DFT results

When the reaction GeH4(g) → GeH3* + H* (dissociative adsorption) at the two atoms of one dimer (bare Si and bare Si) on bare Si(001)-(2×1) surface, biaxial strain −3.0% (A = 2.22 nm² per surface cell) is calculated with transition-state theory on HSE06-D3(BJ)//r2SCAN+rVV10 (remark: r2SCAN+rVV10 missed its lab check on barriers), the log10[k(800 °C)/s⁻¹], starting from the adsorbed state is 10.3 and the log10[k(1000 °C)/s⁻¹], starting from the adsorbed state is 10.6.